Calculated properties

Formula, System, Method, Remark, Density of states at the Fermi level in cation plane 7 [per eV per cation], Density of states at the Fermi level in cation plane 8 [per eV per cation]
"MFM capacitor at V = 0 (film: Pca21 ZrO2 (001), both electrodes: W (110))", "8 cation planes thick, bcc W strained to fit the film, abrupt single-domain model, polarization counted from cubic fluorite, with 1/2 O removed for each outermost cation at its top interface, polarized away from the top interface, planes counted from the interface that the polarization points away from", r2SCAN+rVV10, not checked against measurements, 0.0070, 0.18
wurtzite Al0.67Sc0.33N(0001) capacitor with short-circuited Pt(111) electrodes, "8 cation planes thick, ordered alloy with zigzag chains of the rarer cation, fcc Pt strained to fit the film, abrupt single-domain model, polarized from bottom to top, with one added N atom in the layer of cation plane 2 from the bottom, one per 55 Å², neutral cell, planes counted from the interface that the polarization points away from", r2SCAN+rVV10, not checked against measurements, 0.011, 0.017
"MFM capacitor at V = 0 (film: Pca21 Hf0.5Zr0.5O2 (001), both electrodes: W (110))", "8 cation planes thick, ordered alloy, bcc W strained to fit the film, abrupt single-domain model, polarization counted from cubic fluorite, polarized from bottom to top, with one added H atom between cation planes 2 and 3 from the bottom, one per 79 Å², neutral cell, planes counted from the interface that the polarization points away from", r2SCAN+rVV10, not checked against measurements, 0.0081, 0.21
a shorted capacitor of wurtzite AlN (0001) between HfN(110) electrodes, "8 cation planes thick, rock-salt HfN strained to fit the film, abrupt single-domain model, planes counted from the interface that the polarization points away from", r2SCAN+rVV10, not checked against measurements, 0.0018, 0.0097
polar Pca2_1 Hf0.5Zr0.5O2(001) slab between two RuAl(110) electrodes held at the same potential, "8 cation planes thick, ordered alloy, CsCl-type RuAl strained to fit the film, abrupt single-domain model, polarization counted from cubic fluorite, with 1/2 N added for each outermost cation at its top interface, polarized toward the top interface, planes counted from the interface that the polarization points away from", r2SCAN+rVV10, not checked against measurements, 0.0039, 0.067